Computed values

Task: estimate the r2SCAN meta-GGA result for Lu4Mo5Re3 (R-3m).
Answer: magnetic moment 0.0 μB/atom

Task: estimate the r2SCAN+rVV10 result for Ta3H2 (Cccm).
Answer: density 15.46 g/cm³, energy above competing phases -2 meV/atom, cohesive energy 6.16 eV/atom and states at Fermi level 0.33 per eV per atom

Task: estimate the r2SCAN+rVV10 result for WTeI (F-43m).
Answer: magnetic moment 0.0 μB/atom

Task: estimate the r2SCAN meta-GGA result for the (101) surface of SrCu4Sn2 (I4/mcm).
Answer: work function 3.9 eV